{"formula": "BiBr2SbSe2", "sg": "P2_1/m, No. 11", "xc": "PBE+D3(BJ)", "volume [Å³/atom]": 28.7}
{"formula": "LiO2Sc", "sg": "P-6m2, No. 187", "xc": "MACE-MPA-0 (machine-learned potential)", "lowest optical phonon at the zone centre (negative if imaginary) [cm⁻¹]": 233.2}
{"formula": "Fe7Mo", "sg": "P-6m2, No. 187", "case": "at 4 GPa", "xc": "r²SCAN", "lattice constant a [Å]": 4.961, "lattice constant c [Å]": 3.934, "density [g/cm³]": 9.642, "mean distance to the nearest neighbour [Å]": 2.398, "mean distance from the Mo site to its 12 nearest neighbours [Å]": 2.480}
{"formula": "MoReS2Se2", "sg": "P3m1, No. 156", "xc": "LDA", "remark": "doubtful: it includes the strain energy of another functional's geometry", "formation energy [eV/atom]": -0.60}